DFT results

1. GeS<sub>3</sub>SeZr (P3m1, #156), phosphorus-on-sulfur substitution (site 2 of 3), 8.33% P: PBE+D3(BJ) length of lattice vector a 3.539 Å, length of lattice vector c 11.62 Å, ⟨d⟩ from the doped site to its 3 NNs 2.545 Å, volumetric strain based on volume per atom -1.030 %